Simulation summary

loss of one H atom from adsorbed SiH(CH3)3 to the Ru(0001) surface, leaving Si(CH3)3* and H*, at a chlorine precoverage of 5.9 atoms per nm², 1.02 nm² cell by harmonic transition-state theory on RPBE//rev-vdW-DF2 (remark: any barrier to entering the layer is left out; may be too fast, as any rise to the separated fragments isn't counted) -> log10 γ (reaction probability per gas-phase collision with the surface, no blocking by the layer, 300 °C) -14.9
RhCl3* → RhCl2* + Cl* on Rh(111) already carrying 9.9 × 10¹⁴ CO/cm², 1.01 nm² cell by harmonic transition-state theory on RPBE//rev-vdW-DF2 (remark: may be too fast, as any rise to the separated fragments isn't counted) -> log10 γ (reaction probability per gas-phase collision with the surface, no blocking by the layer, 300 °C) -21.6